Compound & Symmetry & System & Functional & Remark & Result \\
\hline
ZrTeSe4 & C2/m & -1.5% biaxial strain in the (100) plane & r²SCAN+D3(BJ) & - & volume 26.2 Å³/atom \\
NbW₃S₅Te₃ & #156 & -1.5% biaxial strain in the (0001) plane & rev-vdW-DF2 & - & volume 20.3 Å³/atom \\
RaPtCl₆ & #166 & -0.75% biaxial strain in the (0001) plane & r²SCAN & - & onset of strong absorption (10 per μm) 2.625 eV; reflectance at 589 nm 18.47 %; refractive index at 589 nm 2.506; extinction coefficient at 589 nm 0.058; refractive index at 193 nm 1.350; extinction coefficient at 193 nm 0.208 \\
Sc₂Ni₂Ge₃ & #63 & -1.5% biaxial strain in the (001) plane, other dimensions held & HSE06 & - & density of states within about 0.4 eV of the Fermi level 0.326 states/eV per atom \\
Sr₂HfFeO₆ & #225 & - & r²SCAN & without LO-TO splitting & highest zone-center phonon frequency 841 cm-1 \\
Cs2NiTeO6 & P-3m1 & - & PET-OMAD-S (machine-learned potential) & - & shear modulus (Hill average) 14.66 GPa; Young's modulus (Hill average) 38.30 GPa; elastic constant C11 40.16 GPa; elastic constant C12 18.36 GPa; elastic constant C13 6.01 GPa; elastic constant C33 211.1 GPa \\
Ca₃CuN₂O & #123 & +2% uniaxial strain along [001] & HSE06 & - & computed band gap 0.00 eV \\
spinel CdAl₂O₄ & - & at 4 GPa & r²SCAN & doubtful & hole mass (harmonic mean over directions) 0.787 m_e \\
TaNi₄Al₅ & #123 & +1.5% biaxial strain in the (001) plane & HSE06 & - & density of states within about 0.2 eV of the Fermi level 0.236 states/eV per atom \\
orthorhombic CaVO₃ & - & - & HSE06 & - & formation energy -2.77 eV/atom \\
Pb₃CdSSe₃ & #44 & +2% uniaxial strain along [100] & mTASK & - & hole mass (harmonic mean over directions) 0.269 m_e \\
Ga₂SeSTe & #9 & - & PBEsol & - & onset of strong absorption (10 per μm) 2.310 eV; reflectance at 589 nm 30.92 %; refractive index at 589 nm 3.490; extinction coefficient at 589 nm 0.220; refractive index at 193 nm 1.810; extinction coefficient at 193 nm 2.065 \\
MgLa₃O & #47 & - & HSE06 & without LO-TO splitting & highest zone-center phonon frequency 307 cm-1 \\
InAl₃PAs₃ & #25 & - & MACE-MPA-0 (machine-learned potential) & - & formation energy -0.44 eV/atom \\
NbSeSH & #160 & -4.5% uniaxial strain along [11-20] & HSE06+D3 & - & computed band gap 2.12 eV \\
Si₃O₄ & #14 & - & rVV10 & - & mean distance from the Si site to its first shell of neighbours 1.815 Å \\